Simulation summary

Crystal & Space group & System & Functional & Remark & Result \\
\hline
ZrRuSi & Cc & neutral Ru-on-Si antisite (next to 6 Ru and 3 Zr), 36-atom cell, from the pure elements & PET-OMat-S (machine-learned potential) & doubtful & formation energy 2.26 eV \\
Fe3Pt2Ni5 & No. 10 & - & MACE-MPA-0 (machine-learned potential) & - & volume 12.4 Å³ per atom \\